Formula	Symmetry	System	experimental value	Functional	Remark	Result
AlB<sub>2</sub>N<sub>3</sub>	I-4m2, #119	under biaxial strain of +1% in the (001) plane, other dimensions fixed	-	hybrid DFT (HSE06)	-	calculated minimum vertical band gap 4.950 eV
chalcopyrite magnesium silicon nitride	-	+3% (001) biaxial strain	-	DFT (r2SCAN)	-	strain component in the direction normal to (001) -4.705 %
TiV2	I4/mmm	-	-	PET-MAD-S 1.6 (machine-learned potential)	-	mean atomic volume 14.7 Å^3/atom
Hf<sub>2</sub>MoSi<sub>6</sub>	C222, #21	-	-	DFT (PBEsol)	-	lowest zone-center optical phonon frequency (negative if imaginary) 97.98 cm^-1; λ 0.244; electron mean free path at 300 K 13.89 nm
NbS (niobium(II) sulfide)	Cm, #8	-	-	PBEsol+DMFT	-	calculated E<sub>g</sub> 0.00 eV
Heusler ZrAu<sub>2</sub>In	Fm-3m, #225	-	-	DFT (r2SCAN)	doubtful	⟨v<sub>F</sub>⟩ 7.390 10⁵ m/s
CrZnAl<sub>2</sub>	I-4m2, #119	keeping the WZnAl<sub>2</sub> lattice	-	HISS	-	electronic density of states near the Fermi level (within about 0.2 eV) 0.309 states/eV per atom; spin polarization around the Fermi energy -16.01 %; highest spin moment of any atom 3.444 μB
TiPt<sub>6</sub>Pd	P4/mmm, #123	under 10 GPa pressure	-	r2SCAN+SOC	-	calculated E<sub>g</sub> 0.00 eV
Mg<sub>2</sub>CdZn<sub>3</sub>O<sub>6</sub>	P3m1, #156	-	-	DFT (r2SCAN)	-	lattice parameter a 3.050 Å; c-axis lattice parameter 15.05 Å; ρ 6.205 g/cc; average nearest-neighbour interatomic distance 2.140 Å; smallest first-neighbour distance of zinc 2.127 Å; longest Zn bond length in the first coordination shell 2.154 Å
InAl3P2Sb2	P-4m2	-	-	hybrid DFT (HSE06)	-	B<sub>0</sub> 66 GPa
HfYB<sub>4</sub>	Pmmm, #47	-	-	DFT (PBEsol)	-	formation energy per atom -0.84 eV/atom
In<sub>3</sub>AlSbAs<sub>3</sub>	R3m, #160	-	-	LC-ωPBE+SOC	-	calculated minimum vertical band gap 4.944 eV
CsSnSbBr<sub>6</sub>	P312, #149	-	-	DFT (PBEsol)	-	calculated minimum vertical band gap 2.466 eV
CdZn4S2Te3	R3m	+1.6% biaxial strain in the (10-10) plane, other dimensions held	-	hybrid DFT (HSE06)	-	calculated minimum vertical band gap 1.199 eV; strain-induced change in total energy 5.142 meV atom⁻¹; mean in-plane stress σ<sub>∥</sub> (positive = tensile) 1.881 GPa
LaNaOTe	P4/nmm, #129	keeping the LaNaOSe lattice	-	BEEF-vdW	-	lowest zone-center optical phonon frequency (negative if imaginary) 82.27 cm^-1
InSiCN	P3m1	-	-	PET-OMAD-S (machine-learned potential)	-	mean atomic volume 12.6 Å^3/atom
K2NiF4-type dibarium stannate	-	+3% [100] uniaxial strain	Ba2SnO4 (I4/mmm): density = 6.4 g/cm³ (nanostructure, experimental, nanocrystalline powder, hydrostatic in toluene); unstrained Ba2SnO4 (I4/mmm): a = 4.13, c = 13.27 Å	DFT (r2SCAN)	-	c-axis lattice parameter 13.20 Å; ρ 6.482 g/cc; average nearest-neighbour interatomic distance 2.233 Å; smallest first-neighbour distance of tin 2.059 Å; longest Sn bond length in the first coordination shell 2.143 Å; mean transverse strain ε<sub>trans</sub> -0.668 %
MgYAu2Cd2	P-3m1	+0.5% biaxial strain in the (0001) plane	-	hybrid DFT (HSE06)	-	mean atomic volume 21.5 Å^3/atom
YNiAg	Cmcm, #63	keeping the YPtAg lattice	-	hybrid DFT (HSE06)	-	electronic density of states near the Fermi level (within about 0.2 eV) 0.500 states/eV per atom
AgK2Rb2F5	C2/m	-	-	DFT (PBEsol)	-	effective mass of electrons 0.63 mₑ
MnPtCl<sub>6</sub>	R-3, #148	-	-	PBEsol+DMFT	-	largest local d moment surviving at long times in the paramagnet 4.838 μB; largest instantaneous d-electron local moment 4.855 μB
La2AlSi	Amm2	-	-	hybrid DFT (HSE06)	without LO-TO splitting	highest optical phonon frequency at Γ 332 cm^-1
Sc<sub>5</sub>YN<sub>6</sub>	P-3m1, #164	-	-	hybrid DFT (HSE06)	-	calculated minimum vertical band gap 1.873 eV
LaTi2PdAu	I4mm	on the lattice of LaTi2PdRh	-	vdW-DF-cx	-	electronic density of states near the Fermi level (within about 0.2 eV) 1.260 states/eV per atom
MgAl<sub>2</sub>Se<sub>4</sub>	I-42m, #121	under biaxial strain of +3% in the (001) plane, other dimensions fixed	-	DFT (r2SCAN)	-	average nearest-neighbour interatomic distance 2.463 Å; smallest first-neighbour distance of magnesium 2.597 Å; longest Mg bond length in the first coordination shell 2.597 Å
Ga<sub>6</sub>P<sub>3</sub>AsSb<sub>2</sub>	P3m1, #156	-	-	DFT (PBEsol)	-	lowest zone-center optical phonon frequency (negative if imaginary) 33.89 cm^-1; average κ<sub>L</sub> at 300 K 16.29 W/(m·K); phonon thermal conductivity κ<sub>ph</sub> in the plane normal to c at 300 K 19.70 W/(m·K); average lattice thermal conductivity of the isotopically pure crystal at 300 K 16.66 W/(m·K)
MoW<sub>3</sub>Ir<sub>2</sub>Cu<sub>2</sub>	C222, #21	-	-	DFT (PBEsol)	-	formation energy per atom 0.11 eV/atom
Ag<sub>2</sub>TeI<sub>6</sub>	R-3, #148	-	-	DFT (LDA)	-	G<sub>Hill</sub> 9.78 GPa; Hill-averaged Young's modulus 25.71 GPa; C11 42.84 GPa; C12 18.31 GPa; C13 15.98 GPa
MgYAuGa	F-43m, #216	+2% [110] uniaxial strain	-	DFT (r2SCAN)	without LO-TO splitting	highest optical phonon frequency at Γ 216 cm^-1
GeTe<sub>2</sub> (germanium ditelluride)	I4/mmm, #139	-	-	SCAN+rVV10	-	formation energy per atom 0.04 eV/atom
Hf<sub>2</sub>ZrIr<sub>6</sub>Pt<sub>3</sub>	C2/m, #12	under biaxial strain of +1.5% in the (001) plane, other dimensions fixed	-	MS-B86bl	-	electronic density of states near the Fermi level (within about 0.4 eV) 0.506 states/eV per atom; strain-induced change in total energy 14.58 meV atom⁻¹; mean in-plane stress σ<sub>∥</sub> (positive = tensile) 9.854 GPa
Li2CdSnBr6	R3	-	-	PBEsol+D3(BJ)	-	calculated minimum vertical band gap 2.559 eV